Computed values

Nb3GaC2 in P63/mmc, Hf substituting for Nb (3-fold site), 1 in 24 / HSE06 hybrid DFT / substitution energy: -0.24 eV
Y<sub>4</sub>Ir<sub>2</sub>Pd in R-3m, No. 166 / OFR2 / mean density of states in a window of roughly ±0.2 eV centred on E<sub>F</sub>: 0.503 states/eV per atom